Calculated properties

1. amorphous InGaZnO4 with a low mass density of 4.75 g cm⁻³, O atom (bonded to 1 In, 1 Ga and 2 Zn; 2.92 Å from the defect) at an O vacancy (charge +2; the missing O was bonded to 1 In and 2 Zn; nearest metals In at 2.3 Å, Zn at 2.5 Å, Zn at 2.8 Å, Ga at 3.2 Å and Ga at 3.4 Å): r²SCAN (remark: not checked against measurements; a learned potential made the glass; without the cell's charged background, about 0.2 eV higher per unit of positive charge; with the core hole its sign may differ) initial-state ΔBE(O 1s) vs. the O mean in the defect-free film 1.06 eV, initial-state chemical shift of the O 1s XPS binding energy from the same atom's defect-free value 1.08 eV
2. non-crystalline Ga-Zn oxide of metal composition Ga:Zn = 1:1, O atom (bonded to 2 Ga and 1 Zn; 3.28 Å from the defect) at an O vacancy (charge +2; the missing O was bonded to 2 Ga and 1 Zn; nearest metals Zn at 2.7 Å, Ga at 2.7 Å, Ga at 3.1 Å, Zn at 3.7 Å and Ga at 3.8 Å): r²SCAN (remark: not checked against measurements; a learned potential made the glass; without the cell's charged background, about 0.2 eV higher per unit of positive charge; with the core hole its sign may differ) initial-state ΔBE(O 1s) vs. the O mean in the defect-free film 0.50 eV, initial-state chemical shift of the O 1s XPS binding energy from the same atom's defect-free value 0.12 eV
3. amorphous In-Ga-Zn oxide (In:Ga:Zn = 2:1:1), O atom (of a hydroxyl; neighbours Zn at 1.97 Å (which has 4 O), In at 2.23 Å (6 O), In at 2.30 Å (5 O); H at 0.987 Å; 0.99 Å from the defect) at interstitial H (charge -1; as a hydroxyl; nearest metals Zn at 2.5 Å, Ga at 2.8 Å, In at 2.8 Å, In at 3.0 Å and In at 3.0 Å): r²SCAN (remark: not checked against measurements; a learned potential made the glass; it may ionize in a larger cell; metals trap two of the electrons, and in HSE06 such forms are almost never as stable as charge +1; without the cell's charged background, about 0.2 eV higher per unit of positive charge; with the core hole its sign may differ) initial-state ΔBE(O 1s) vs. the O mean in the defect-free film 0.22 eV, initial-state chemical shift of the O 1s XPS binding energy from the same atom's defect-free value 0.03 eV
4. non-crystalline In-Zn oxide of metal composition In:Zn = 1:2, O atom (bonded to 1 In and 3 Zn; 3.71 Å from the defect) at interstitial H (charge -1; as a hydroxyl; nearest metals Zn at 2.3 Å, Zn at 2.4 Å, Zn at 2.5 Å, In at 2.8 Å and Zn at 3.0 Å): r²SCAN (remark: not checked against measurements; a learned potential made the glass; metals trap two of the electrons, and in HSE06 such forms are almost never as stable as charge +1; without the cell's charged background, about 0.2 eV higher per unit of positive charge; with the core hole its sign may differ) initial-state ΔBE(O 1s) vs. the O mean in the defect-free film 0.14 eV, initial-state chemical shift of the O 1s XPS binding energy from the same atom's defect-free value -0.01 eV
5. amorphous In-Ga-Zn oxide (In:Ga:Zn = 10:1:1), O atom (bonded to 3 In; to 3 In and 1 Ga without the defect; 2.30 Å from the defect) at interstitial H (charge -1; as a hydroxyl; nearest metals In at 2.6 Å, Ga at 2.7 Å, In at 2.7 Å, In at 2.7 Å and In at 2.8 Å): r²SCAN (remark: not checked against measurements; a learned potential made the glass; it may ionize in a larger cell; metals trap two of the electrons, and in HSE06 such forms are almost never as stable as charge +1; without the cell's charged background, about 0.2 eV higher per unit of positive charge; with the core hole its sign may differ) initial-state ΔBE(O 1s) vs. the O mean in the defect-free film -0.65 eV, initial-state chemical shift of the O 1s XPS binding energy from the same atom's defect-free value -0.38 eV
6. amorphous In-Ga-Zn oxide (In:Ga:Zn = 4:2:3), O atom (bonded to 1 Ga and 2 Zn; 2.92 Å from the defect) at interstitial H (charge -1; as a hydroxyl; nearest metals Zn at 2.5 Å, Zn at 2.5 Å, In at 2.6 Å, In at 2.9 Å and In at 3.0 Å): r²SCAN (remark: not checked against measurements; a learned potential made the glass; it may ionize in a larger cell; metals trap two of the electrons, and in HSE06 such forms are almost never as stable as charge +1; without the cell's charged background, about 0.2 eV higher per unit of positive charge; with the core hole its sign may differ) initial-state ΔBE(O 1s) vs. the O mean in the defect-free film -0.19 eV, initial-state chemical shift of the O 1s XPS binding energy from the same atom's defect-free value 0.19 eV
7. amorphous In-Zn oxide (In:Zn = 1:3), O atom (bonded to 4 Zn; 3.73 Å from the defect) at interstitial H (charge -1; as H on metal; nearest metals Zn at 1.7 Å, Zn at 1.7 Å, Zn at 2.5 Å, Zn at 2.7 Å and Zn at 2.8 Å): r²SCAN (remark: not checked against measurements; a learned potential made the glass; usually not the lowest form at this charge; without the cell's charged background, about 0.2 eV higher per unit of positive charge; with the core hole its sign may differ) initial-state ΔBE(O 1s) vs. the O mean in the defect-free film 0.06 eV, initial-state chemical shift of the O 1s XPS binding energy from the same atom's defect-free value 0.05 eV
8. amorphous In-Ga-Zn oxide (In:Ga:Zn = 3:1:2), O atom (bonded to 2 In and 1 Zn; 3.14 Å from the defect) at an O vacancy holding one H (charge +1; as H on metal; the missing O was bonded to 2 In, 1 Ga and 1 Zn; nearest metals In at 2.0 Å, In at 2.2 Å, Ga at 2.3 Å, Zn at 2.9 Å and Ga at 3.3 Å): r²SCAN (remark: not checked against measurements; a learned potential made the glass; without the cell's charged background, about 0.2 eV higher per unit of positive charge; with the core hole its sign may differ) initial-state ΔBE(O 1s) vs. the O mean in the defect-free film -0.59 eV, initial-state chemical shift of the O 1s XPS binding energy from the same atom's defect-free value 0.05 eV